DFT results

Crystal & Symmetry & Functional & Elastic shear modulus [GPa] & Young's modulus (Y) [GPa] \\
\hline
BaCu2O4 & I41/a, #88 & r2SCAN+U & 31 & 85 \\
Na7EuBe8GeO4(AsO4)7 & C2, #5 & r2SCAN meta-GGA & 40 & 99 \\
Sr9C28O6 & P312, #149 & r2SCAN+rVV10 & 65 & 166 \\
K2Sc4S5 & P-3m1, #164 & r2SCAN+rVV10 & 12 & 34 \\